Computed values

When Na6Ba3Zr26N39 (P3) (element: Na, temperature: 600, vacancies: 0) is calculated with PET-MAD, by classical dynamics, the activation energy of Na's diffusion in the perfect crystal, in dynamics under a universal potential is 0.38 eV.